Computed values

Ga3InO6 in R3
functional: revPBE
atomic volume: 11.2 A^3/atom

Ag2SiO3 (silver metasilicate) in P21/m, constrained to the Ag2CO3 lattice
functional: PBEsol
remark: without LO-TO splitting
ω_max(Γ): 1109 cm-1

InGaN2 in Cm, -1.2% isotropic strain within the (010) plane
functional: GFN1-xTB (tight binding)
atomic volume: 14.7 A^3/atom

KSbSe2 in P2/c, ε_[001] = +1.5%, uniaxial
functional: PBE
theoretical bandgap energy: 1.14 eV